| Formula | Space group | System | Method | Calculated lowest direct bandgap [eV] | expt. |
|---|---|---|---|---|---|
| c-BAs | - | at 12 GPa | WC | 3.425 | BAs (F-43m) at ambient pressure: smallest direct gap 4.12 eV (298 K, ellipsometry) |
| In2PAs | P-4m2 | - | B3LYP | 1.182 | - |
| wurtzite ZnO | P6_3mc | +3.6% (0001) biaxial strain, out-of-plane dimension fixed | SCAN | 1.093 | unstrained ZnO (adamantine, P63mc): band gap 3.3 eV (300 K) |
| wurtzite BeO | P63mc | - | LDA | 7.931 | band gap 10.63 eV (wurtzite, 77 K, direct) |